First-principles data

r2SCAN+rVV10 gives the reaction O-H* + SiH2(NEt2)2 → O-SiH2(NEt2)* + HNEt2 (first ligand exchange) on hydroxylated bixbyite In2O3(111), with 3.4 bridging OH per nm² (1.78 nm² cell) (remark: not checked against measurements) a reaction energy (from the separated reactants to the separated products) of -1.20 eV, a reaction energy (from the separated reactants to the separated products, at the best site found) of -1.42 eV, a reaction energy (from the separated reactants to the adsorbed products, before desorption) of -1.46 eV and a desorption energy of the gaseous product of 0.26 eV.

DFT-r2SCAN predicts that N substituting for P at the In core of a 90° Shockley partial in InP in F-43m, #216 (Burgers vector 1/6⟨112⟩, line along ⟨110⟩, glide plane (111), core structure: glide set, with the double-period reconstruction, one defect per 16.7 Å of line) has a distance from N to its nearest atom (at the core, charge 0) of 2.19 Å, a Löwdin charge of N (at the core, charge 0) of -0.82 e, a distance of its best site from the core's centre (charge 0) of 5.2 Å and an excess Voronoi volume of its best site in the clean core (charge 0) of -1.9 %.

DFT-PBEsol gives a suspended (0001)-oriented film, 0.79 nm in thickness, of Co in P63/mmc, #194 (4 atomic layers, with 9.6 Cl atoms/nm² adsorbed in an ordered layer on the top face) (remark: this method missed its lab check on elements' work functions) a work function (mean of the top and bottom faces) of 4.83 eV.

rev-vdW-DF2 predicts that *CH3CH2OH → *CH3CH2O + *H on CH2CHCHCH2*-precovered Mo(110), 1.8 CH2CHCHCH2* nm⁻² (1.12 nm² cell) (remark: this method missed its lab check on clean surfaces' barriers; the layer has a lower arrangement that the search missed; any barrier to entering the layer is left out) has an energy of the transition state relative to the gas-phase reactant of -0.57 eV.

HSE06-D3(BJ)//r2SCAN+rVV10 gives the etch step (*N)2SiF2 + F2(g) → (*N)SiF3 + *NF (F2 breaking the Si-N back bond; once the site has reacted with 1 HF) on a-Si3N4 (4.3 F nm⁻², 4.3 NH nm⁻²) (at the Si that starts bonded to F at 1.58, F at 1.58, N at 1.72 and N at 1.74 Å, whose 1.74 Å bond breaks, 1.16 nm² cell) (remark: its edge-sharing tetrahedra may be unusually reactive; one patch of a glass that a learned potential made; one site of one small amorphous model; the surface is metastable, as it has a lower form) a computed gap of the thin slab with its surface states (after the step, with any gaseous product gone) of 4.95 eV, a highest occupied level of the slab (after the step, with any gaseous product gone, relative to vacuum) of -7.22 eV and a lowest unoccupied level of the slab (after the step, with any gaseous product gone, relative to vacuum) of -2.27 eV.

DLPNO-CCSD(T)/CBS//B3LYP-D4 plus ωB97M-V/SMD solvation predicts that the aqueous reaction H2O2 + AlCl2(SbH2)(H2O) → H2O + AlCl2(OSbH2)(H2O) (undissociated molecules at 1 mol/L in pure water, no explicit solvent) (remark: checked against only a few measurements) has a Gibbs energy of reaction at 25 °C of -447.5 kJ/mol.

transition-state theory with Eckart tunneling on r2SCAN-D4//ωB97X-D3(BJ) gives the gas-phase protolysis Pt(CH3O)Cl(CO)2 + CH3OH → Pt(CH3O)2(CO)2 + HCl (remark: the same calculation in ωB97M-V missed its lab check on rates; a lower saddle may exist) a log10 of the rate constant in cm³ molecule⁻¹ s⁻¹ (100 °C, high-pressure limit) of -21.2, a log10 of the rate constant in cm³ molecule⁻¹ s⁻¹ (200 °C, high-pressure limit) of -19.8, a log10 of the rate constant in cm³ molecule⁻¹ s⁻¹ (300 °C, high-pressure limit) of -18.9 and a log10 of the rate constant in cm³ molecule⁻¹ s⁻¹ (400 °C, high-pressure limit) of -18.2.

LC-ωPBE-D3(BJ)/SMD//B3LYP-D4 predicts that the aqueous-phase oxidation of Ge(SiH3)3-SiH3 (a cluster representing SiGe) at the Ge-Si bond by the ClO⁻ ion (3 further explicit waters, etchant at 1 mol/L, an alternative to the lowest path found, one-step oxidation) (remark: this method missed its lab check; only the oxidant's O transfer was searched, and its Cl transfer may be much faster; ωB97M-V's barriers for Ge and SiGe are far above those from measured etch rates) has a Gibbs energy barrier at 25 °C (largest rise from the reactants or any minimum reached first) of 61.8 kJ/mol.

PBE0-D3(BJ)//ωB97X-D3(BJ) gives the gas-phase dissociative electron attachment e⁻ + MgCp(SiMe3) → MgCp + SiMe3⁻ (remark: not checked against measurements) a thermochemical threshold energy at 0 K of 1.64 eV.

DFT-PBEsol gives monoclinic (P21/c) Hf0.5Zr0.5O2 with Al on 6.25% of the cation sites, Ti on 3.12% of the cation sites and compensating vacancies on 1.56% of the O sites (stress-free, one quasi-random Zr15Hf14Al2TiO63 cell) (remark: not checked against measurements) a mean optical permittivity of 5.06.

transition-state theory with Eckart tunneling on ωB97M-V//ωB97X-D3(BJ) predicts that the gas-phase protolysis Rh(CH2CHCH2)(CO)2 + HBr → RhBr(CO)2 + CH3CHCH2 (remark: this method missed its lab check on rates) has a log10 of the rate constant in cm³ molecule⁻¹ s⁻¹ (100 °C, high-pressure limit) of -20.4, a log10 of the rate constant in cm³ molecule⁻¹ s⁻¹ (200 °C, high-pressure limit) of -19.0, a log10 of the rate constant in cm³ molecule⁻¹ s⁻¹ (300 °C, high-pressure limit) of -18.0 and a log10 of the rate constant in cm³ molecule⁻¹ s⁻¹ (400 °C, high-pressure limit) of -17.3.

ωB97M-V//ωB97X-D3(BJ) gives the gas-phase ion-pair formation e⁻ + Zr(SiMe3)(OMe)3 → Zr(SiMe3)(OMe)2⁺ (rearranged) + OCH3⁻ + e⁻ (remark: not checked against measurements) a thermochemical threshold energy at 0 K of 9.00 eV.